{"formula": "Sn3HfMg2I14", "sg": "P1, No. 1", "xc": "G0W0 from r²SCAN (with r²SCAN's spin-orbit coupling added)", "calculated least direct gap by G0W0 with spin-orbit coupling [eV]": 3.08, "calculated excess of the least direct gap over the band gap by G0W0 with spin-orbit coupling [eV]": 0.04}